First-principles data

| compound | method | remark | isochoric specific heat capacity from harmonic phonons at 500 K [kJ/(kg K)] | isochoric specific heat capacity from harmonic phonons at 600 K [kJ/(kg K)] |
|---|---|---|---|---|
| amorphous iron-zirconium-silicon (73 at.% Fe, 13 at.% Zr and 14 at.% Si) | DFT-r2SCAN | a learned potential made the glass | 0.426 | 0.431 |
| amorphous IGTO (Sn:In:Ga = 59:27:14) | r2SCAN+rVV10 | a learned potential made the glass | 0.447 | 0.462 |